First-principles data

formula; system; functional; remark; energy of reaction from the separated gas molecule and glass, negative when energetically favored [eV]
amorphous SiOCN with 11% H (modelled as Si40O40N18C10H14); reaction Si-C + HCl → Si-Cl + H-C of one molecule with one Si-C bond, mean over 3 typical bonds; rev-vdW-DF2 on r2SCAN+rVV10 geometries; "the same calculation in r2SCAN+rVV10 missed its lab check on reaction energies; the glass is a bond-switching model; many such bonds gave no path"; 0.01